formula; system; functional; remark; I_IR per cell (E ⊥ surface) [km/mol]
α-cristobalite SiO2(101) with 4.9 single silanols per nm²; "band of the O-H stretch of hydrogen-bonded OH bonded to Si (the 4th highest in wavenumber of 4 such; one mode per cell) at the reacting site before the step Si-O-H* + HfCl4 → Si-O-HfCl3* + HCl (earlier: SiCl4 binds at O-H and loses Cl as HCl, then H2O replaces the grafted group's Cl with OH, releasing HCl (three times)), 1.6 nm² cell"; GGA-PBEsol; not checked against measurements; 4.8